Computed values

## Na4HClBr2 (No. 10)
r2SCAN+D4 results
electron effective mass: 0.58 m_0

## YAgTeSe (Cmm2)
TASK results
direction-averaged hole mass mh (harmonic mean): 0.510 m_0